DFT results

r²SCAN predicts that interstitial B at the Σ5 (310)[001] symmetric tilt grain boundary in CsCl-type NiAl (one B atom per 0.52 nm² of boundary, pulled along its normal at 0 K with the lateral lattice held, 112-site bicrystal 5.7 Å across at its narrowest with boundaries 13 Å apart) (remark: not checked against measurements) has a change in ideal tensile strength relative to the clean grain boundary of 10.4 %.